Formula & System & Method & Remark & Adsorption energy (negative if bound) [eV] \\
\hline
EtOH adsorbed on Si(100)-(2×1), with one NH2 and one H on each dimer, and every NH2 on the same side of the row & coverage 0.85 per nm², intact & r²SCAN+rVV10 & not checked against measurements & -0.64 \\